DFT results

- Mg2Pt (I4/mcm), (101) surface, 10.5 Å film: HSE06 computed energy band gap 0.0 eV
- tetragonal intermetallic Ba₂Au(1 0 0) slab (I4/mcm, #140), slab thickness = 7.8 Å: HSE06 computed energy band gap 0.0 eV
- rhombohedral intermetallic CoPdNi₃(11-20) slab (R3m, #160), slab thickness = 6.3 Å: LDA computed energy band gap 0.0 eV
- rhombohedral intermetallic BaRhAg₂In₄(11-20) slab (R-3m, #166), slab thickness = 11.5 Å: r²SCAN+SOC computed energy band gap 0.0 eV